DFT results

| Crystal | Space group | Case | Method | Remark | E_form [eV] |
|---|---|---|---|---|---|
| TaSi5Ge6 | P-4m2 | neutral Ta interstitial, 24-atom cell, from the pure elements | DFT-LDA | doubtful: it includes the strain energy of another functional's geometry | -0.65 |